Si(100)-2×1 fully covered by F-Si-Si-F dimers, one impact of a neutral 75 eV Ar atom, incident along the surface normal, impact point 0.1 Å from the centre of the widest gap among the topmost atoms, path 1.89 Å from Si at 1.2 Å below the top and 0.15 Å from Si at 2.5 Å below the top, substrate at 0 K, depths relative to the highest host atom, positive downward; r2SCAN molecular dynamics (remark: one trajectory, not a mean); slab kinetic energy at 0.7 fs: 0.00 eV; slab kinetic energy at 4.1 fs: 0.00 eV; slab kinetic energy at 7.5 fs: 0.00 eV; slab kinetic energy at 10.9 fs: 0.00 eV; slab kinetic energy at 14.4 fs: 0.01 eV; slab kinetic energy at 17.8 fs: 0.02 eV
clean monoclinic HfO2(-111) surface, one impact of a neutral 25 eV C atom, normally incident, aimed 0.80 Å from O at depth 1.2 Å and 1.59 Å from Hf at depth 1.2 Å, substrate temperature 0 K, depths relative to the highest substrate atom, negative above it; r2SCAN molecular dynamics (remark: the total energy wasn't well conserved; one trajectory, not a mean); slab kinetic energy at 0.4 fs: 0.00 eV; slab kinetic energy at 3.6 fs: 0.00 eV; slab kinetic energy at 6.7 fs: 0.00 eV; slab kinetic energy at 9.8 fs: 0.01 eV; slab kinetic energy at 12.9 fs: 0.05 eV; slab kinetic energy at 16 fs: 0.43 eV
tetragonal α-cristobalite SiO2(101) with single silanols (4.9 per square nanometre) and 2.5 added HCl per square nanometre, one impact of a neutral 50 eV Ar atom, incident along the normal, aimed at a point 0.1 Å from the highest Si atom, on a line that passes 1.16 Å from H 0.5 Å above the top and 0.81 Å from O 0.1 Å below the top, slab at 0 K, depths below the host's highest atom, negative above it; r2SCAN molecular dynamics (remark: one trajectory, not a mean); slab kinetic energy at 22.9 fs: 11.96 eV; slab kinetic energy at 28.7 fs: 21.50 eV; slab kinetic energy at 75.3 fs: 15.18 eV; slab kinetic energy at 126.3 fs: 13.78 eV; slab kinetic energy at 180.5 fs: 13.04 eV; slab kinetic energy at 254.9 fs: 8.06 eV
rearranged form of amorphous Si3N4 with F and NH, one impact of a neutral 25 eV Ne atom, incident along the normal, aimed at a point 0.1 Å from the highest Si atom, on a line that passes 0.69 Å from F 0.6 Å above the top and 0.10 Å from Si 0.8 Å below the top, slab at 0 K, depths below the host's highest atom, negative above it; r2SCAN molecular dynamics (remark: one trajectory, not a mean; a learned potential made the glass); slab kinetic energy at 31.6 fs: 9.26 eV; slab kinetic energy at 40.6 fs: 10.80 eV; slab kinetic energy at 49.6 fs: 9.30 eV; slab kinetic energy at 64.6 fs: 9.43 eV; slab kinetic energy at 87.1 fs: 6.54 eV; slab kinetic energy at 127.6 fs: 10.13 eV
unsupported monolayer graphene, one impact of a neutral 50 eV Ar atom, projectile launched 55° from the normal, aimed to miss one top-layer carbon atom by 1.92 Å and another by 1.27 Å, 0 K substrate, depths taken from the highest host atom, negative above it; r2SCAN molecular dynamics (remark: one trajectory, not a mean); slab kinetic energy at 26.5 fs: 3.39 eV; slab kinetic energy at 27.4 fs: 4.04 eV; slab kinetic energy at 36.5 fs: 9.89 eV; slab kinetic energy at 54.1 fs: 13.99 eV; slab kinetic energy at 72.1 fs: 13.33 eV; slab kinetic energy at 84.1 fs: 12.65 eV
clean (110)-oriented tungsten surface, one impact of a neutral 5 eV Cl atom, incidence ⊥ surface, top-layer W 0.87 Å off the incident axis, another W 0.84 Å off it at depth 2.1 Å, slab T = 0 K, depth from the top host atom (+ below, − above); r2SCAN molecular dynamics (remark: the total energy wasn't well conserved; one trajectory, not a mean); slab kinetic energy at 57.5 fs: 2.16 eV; slab kinetic energy at 68.4 fs: 1.54 eV; slab kinetic energy at 193.3 fs: 2.11 eV; slab kinetic energy at 318.4 fs: 1.63 eV; slab kinetic energy at 466.5 fs: 1.38 eV; slab kinetic energy at 699.8 fs: 1.35 eV
Cl-covered Si0.5Ge0.5(100)(2×1) (two Cl per dimer, one on each atom), one impact of a neutral 35 eV Ar atom, incident along the surface normal, impact point 0.1 Å from the centre of the widest gap among the topmost atoms, path 1.85 Å from Ge at 1.2 Å below the top and 0.23 Å from Ge at 2.5 Å below the top, substrate at 0 K, depths relative to the highest host atom, positive downward; r2SCAN molecular dynamics (remark: one trajectory, not a mean); slab kinetic energy at 31.3 fs: 0.18 eV; slab kinetic energy at 36.4 fs: 0.21 eV; slab kinetic energy at 48.8 fs: 6.00 eV; slab kinetic energy at 51.6 fs: 13.95 eV; slab kinetic energy at 108.8 fs: 11.22 eV; slab kinetic energy at 180.2 fs: 3.45 eV
one-layer-thick 2D MoS2, one impact of a neutral 50 eV Ar atom, projectile launched 75° from the normal, aimed to miss one top-layer sulfur atom by 1.74 Å and another by 1.81 Å, 0 K substrate, depths taken from the highest host atom, negative above it; r2SCAN molecular dynamics (remark: one trajectory, not a mean); slab kinetic energy at 125.6 fs: 1.77 eV; slab kinetic energy at 167.1 fs: 2.04 eV